Crystal	Symmetry	Case	Method	Result
La₃MnBr₃	Pm3̄m	spins ferromagnetic	DFT (PBEsol)	density of states within about 0.4 eV of the Fermi level 0.926 states/eV per atom; spin polarisation near the Fermi level -6.24 %; largest spin moment on one atom 2.411 μB
Zr3CN2	C2/m	C2/m order with 50% unlike pairs	vdW-DF-cx	density of states within about 0.4 eV of the Fermi level 0.288 states/eV per atom; energy relative to the C2/m order with 44% unlike pairs 0.693 meV/atom
Mn3Co6Ga2Sn	P-3m1	-1.2% uniaxial strain along [0001]	DFT (PBEsol)	density of states within about 0.4 eV of the Fermi level 0.545 states/eV per atom; largest spin moment on one atom 2.845 μB; energy relative to the unstrained cell 1.828 meV/atom; uniaxial stress, positive in tension -4.302 GPa
Ti4GeSi7	C2	+2.4% uniaxial strain along [001]	DFT (PBEsol)	density of states within about 0.4 eV of the Fermi level 0.392 states/eV per atom
V₂W₅N₇	Amm2	-	DFT (PBE)	density of states within about 0.4 eV of the Fermi level 0.501 states/eV per atom; shear modulus (Hill average) 195.5 GPa; Young's modulus (Hill average) 495.8 GPa
Pt₈GeSi₇	Pm	on the lattice of Ni8GeSi7	DFT-LDA	density of states within about 0.4 eV of the Fermi level 0.201 states/eV per atom
Ta₃MoSe₈	Immm	at 20 GPa	r2SCAN meta-GGA	density of states within about 0.4 eV of the Fermi level 0.514 states/eV per atom
WTaCN	Pm	+1.5% biaxial strain in the (001) plane	DFT (PBEsol)	density of states within about 0.4 eV of the Fermi level 0.306 states/eV per atom; energy relative to the unstrained cell 11.17 meV/atom; mean in-plane stress, positive in tension 10.95 GPa
Sn₂Si₄C₃Ge₃	P3m1	-	rev-vdW-DF2	density of states within about 0.4 eV of the Fermi level 0.175 states/eV per atom
CaHfCo₅Ni₅	Cmm2	-	DFT (PBE)	density of states within about 0.4 eV of the Fermi level 1.222 states/eV per atom; spin polarisation near the Fermi level -50.51 %; largest spin moment on one atom 1.451 μB
Ti₄Si₃Ge	Pmmm	-	r2SCAN meta-GGA	density of states within about 0.4 eV of the Fermi level 0.567 states/eV per atom
Mo₄Cr₂CN₅	P3m1	-	DFT (PBEsol)	density of states within about 0.4 eV of the Fermi level 0.542 states/eV per atom